Simulation summary

Compound & Case & Method & Remark & Result \\
\hline
gas-phase reaction MnI3 → MnI2 + I & - & ωB97M-V//PBE0-D3(BJ) & spin-contaminated & bond dissociation enthalpy (BDE) at 298 K 70.4 kJ/mol; ΔG (298 K, 1 bar) 40 kJ/mol; ΔG (500 K, 1 bar) 18 kJ/mol; ΔG (700 K, 1 bar) -4 kJ/mol \\
gas-phase reaction CrCp(CO)2(NO) → CrCp(CO)(NO) + CO & - & ωB97M(2)//PBE0-D3(BJ) & this method missed its lab check; far from the other functionals; a ground state's spin is unsure & bond dissociation enthalpy (BDE) at 298 K 306.4 kJ/mol \\
the gas-phase reaction AlF3(py) → AlF3 + pyridine & py: pyridine & r2SCAN-D4//PBE0-D3(BJ) & this method missed its lab check & bond dissociation enthalpy (BDE) at 298 K 183.5 kJ/mol \\
the gas-phase reaction AlH2(NEtMe) → AlH2 + NEtMe & - & PBE0-D3(BJ) & not checked against measurements & bond dissociation enthalpy (BDE) at 298 K 374.6 kJ/mol; ΔrS(298 K, 1 bar) 174 J/(mol K) \\
gas-phase reaction IrCp(cod) → IrCp + cod & cod: 1,5-cyclooctadiene & r2SCAN-D4//PBE0-D3(BJ) & not checked against measurements & bond dissociation enthalpy (BDE) at 298 K 494.7 kJ/mol \\
gas-phase reaction LaCl3(py) → LaCl3 + pyridine & py: pyridine & ωB97M(2)//PBE0-D3(BJ) & not checked against measurements & bond dissociation enthalpy (BDE) at 298 K 135.4 kJ/mol \\
gas-phase reaction TaF4(OtBu) → TaF3(OtBu) + F & - & PBE0-D3(BJ) & - & bond dissociation enthalpy (BDE) at 298 K 572.5 kJ/mol; ΔrS(298 K, 1 bar) 155 J/(mol K) \\
the gas-phase reaction PbEt3 → PbEt2 + Et & - & r2SCAN-D4//PBE0-D3(BJ) & - & bond dissociation enthalpy (BDE) at 298 K 84.8 kJ/mol \\
the gas-phase reaction Ti(NMe2)3(OH) → Ti(NMe2)3 + OH & - & CCSD(T)//PBE0-D3(BJ) & not checked against measurements & bond dissociation enthalpy (BDE) at 298 K 496.6 kJ/mol \\
the gas-phase reaction Ba(OAc)2 → Ba(OAc) + OAc & - & ωB97M-V//PBE0-D3(BJ) & not checked against measurements & bond dissociation enthalpy (BDE) at 298 K 534.8 kJ/mol; ΔG (298 K, 1 bar) 488 kJ/mol; ΔG (500 K, 1 bar) 452 kJ/mol; ΔG (700 K, 1 bar) 417 kJ/mol \\
gas-phase reaction InH2(OSiMe3) → InH2 + OSiMe3 & - & PBE0-D3(BJ) & not checked against measurements & bond dissociation enthalpy (BDE) at 298 K 384.5 kJ/mol; ΔrS(298 K, 1 bar) 161 J/(mol K) \\
gas-phase reaction PCl2(OEt) → PCl2 + OEt & - & ωB97M-V//PBE0-D3(BJ) & not checked against measurements & bond dissociation enthalpy (BDE) at 298 K 365.8 kJ/mol; ΔG (298 K, 1 bar) 309 kJ/mol; ΔG (500 K, 1 bar) 269 kJ/mol; ΔG (700 K, 1 bar) 230 kJ/mol \\